compound, system, method, remark, segregation energy from the film's middle (negative if favorable) [eV per Be]
"substrate-free HfO2 film 6 cation layers thick, cut parallel to the (-111) plane of the monoclinic P21/c crystal", "bare, doped with 1 Be for Hf and 1 O vacancy per 44 Å² cell, dopants in the outermost cation layer", PBEsol on r²SCAN+rVV10 geometries, the same calculation in r2SCAN+rVV10 missed its lab check, -1.971